1. bare Cu2O(111), surface Cu atom (bonded to 2 H and O, and to Si of the adsorbate; 0.3 Å below the adsorbate-free surface's top heavy atom) beside reacted SiH3(NiPr2) (split into C6H16NSi (on Cu and O) and H (on Cu)), coverage 0.81 per nm²: PBEsol ΔSCF on r2SCAN+rVV10 geometries (remark: its lab check passed, but had no case like this; another termination may be more stable; the surface is metastable, as it has a lower form; includes a rearrangement of the slab; other products may be lower; less sure for a transition metal in a compound) XPS chemical shift of Cu 2p3/2 from the substrate component 0.70 eV